DFT results

Formula, Space group, System, Method, net magnetic moment μ [μB per atom]
Na2RuCl6, R-3, on the lattice of Na2RuBr6, OFR2, 0.22